First-principles data

Crystal; Symmetry; Case; Theory; Result
Ga2Al4N5P; P3m1; +1.5% biaxial strain parallel to (11-20); optB88-vdW; N(E) within ~0.4 eV of E_F 0.059 states/eV per atom
CoAl5; I4/mcm; -; DFT (PBEsol); "N(E) within ~0.4 eV of E_F 0.342 states/eV per atom; G_VRH 51.82 GPa; E_Hill 134.0 GPa; C11 179.8 GPa; C12 53.12 GPa; C13 71.60 GPa"